First-principles data

Within r²SCAN + Landauer transport, interstitial O at the asymmetric 53-degree grain boundary (12 -10 -2 3)/(-4 -6 10 13) in hcp Ru (site ranked 47 of 161 by stability with a machine-learned interatomic potential (1 = most stable), 0.77 solute atoms/nm²) (remark: this method missed its lab check on pure metals' clean boundaries) is found to have a solute-induced increase in specific grain boundary resistance of 0.050 fΩ m², a Sharvin-corrected specific resistance of 0.837 fΩ m², a mean electron reflection probability for incidence from the (12 -10 -2 3) grain of 53.5 %, a mean electron reflection probability for incidence from the (-4 -6 10 13) grain of 60.5 % and an areal Landauer conductance of 0.6812 ×10¹⁵ S/m². Within r²SCAN + Landauer transport, W solute at the bcc Mo Σ13 (431)[-111] STGB (substitutional (Mo replaced), solute loading 3.95 atoms per nm²) (remark: this method missed its lab check on pure metals' clean boundaries; the solute hardly binds there; the solute's site lies off the boundary plane; may not be converged) is found to have a solute-induced increase in specific grain boundary resistance of 0.011 fΩ m², a Sharvin-corrected specific resistance of 0.821 fΩ m², a mean electron reflectance of 49.3 % and an areal Landauer conductance of 0.5999 ×10¹⁵ S/m². chlorine replacing nickel at a Σ5 (210)[001] symmetrical tilt boundary in CsCl-structured NiAl (areal solute density 1.36 atoms/nm²) was studied in r²SCAN + Landauer transport (remark: this method missed its lab check on pure metals' clean boundaries; may not be converged), where its solute-induced increase in specific grain boundary resistance equals 0.116 fΩ m², its Sharvin-corrected specific resistance equals 0.933 fΩ m², its mean electron reflectance equals 48.7 % and its areal Landauer conductance equals 0.5221 ×10¹⁵ S/m². Within PBEsol + Landauer transport, Mg substituting for Al at the Σ3 (112)[1-10] symmetric tilt grain boundary in CsCl-type RuAl (2.29 solute atoms per nm²) (remark: the same calculation in r2SCAN missed its lab check on pure metals' clean boundaries; may not be converged) is found to have a solute-induced increase in specific grain boundary resistance of 0.045 fΩ m², a Sharvin-corrected specific resistance of 0.667 fΩ m², a mean electron reflectance of 47.7 % and an areal Landauer conductance of 0.7157 ×10¹⁵ S/m². aluminum at a coherent Σ3 (111)[1-10] twin boundary in face-centered cubic copper (substitutional (Cu replaced), solute loading 1.51 atoms per nm²) was studied in LAK + Landauer transport (remark: the same calculation in r2SCAN missed its lab check on pure metals' clean boundaries; the solute hardly binds there; the solute's site lies off the boundary plane; may not be converged), where its solute-induced increase in specific grain boundary resistance equals 0.0129 fΩ m², its Sharvin-corrected specific resistance equals 0.0386 fΩ m², its mean electron reflectance equals 4.13 % and its areal Landauer conductance equals 1.069 ×10¹⁵ S/m². Within PBEsol + Landauer transport, N at the Σ7 (321)[-111] symmetric tilt grain boundary in fcc Rh (interstitial, 3.7 solute atoms per nm²) (remark: the same calculation in r2SCAN missed its lab check on pure metals' clean boundaries; may not be converged) is found to have a solute-induced increase in specific grain boundary resistance of 0.013 fΩ m², a Sharvin-corrected specific resistance of 0.520 fΩ m², a mean electron reflectance of 54.4 % and an areal Landauer conductance of 1.046 ×10¹⁵ S/m². Within r²SCAN + Landauer transport, the fcc Ir Σ9 (221)[1-10] symmetrical tilt grain boundary containing P (interstitial occupancy, solute areal density of 1.13×10¹⁴ cm⁻²) (remark: this method missed its lab check on pure metals' clean boundaries; may not be converged) is found to have a solute-induced increase in specific grain boundary resistance of 0.029 fΩ m², a Sharvin-corrected specific resistance of 0.664 fΩ m², a mean electron reflectance of 56.5 % and an areal Landauer conductance of 0.8516 ×10¹⁵ S/m². Within r²SCAN + Landauer transport, Al substituting for Ti at the (011) twin boundary in C54 TiSi2 (3.53 solute atoms per nm², with a the shortest axis and c the longest) (remark: this method missed its lab check on pure metals' clean boundaries; may not be converged) is found to have a solute-induced increase in specific grain boundary resistance of 1.16 fΩ m², a Sharvin-corrected specific resistance of 1.98 fΩ m², a mean electron reflectance of 54.8 % and an areal Landauer conductance of 0.2763 ×10¹⁵ S/m².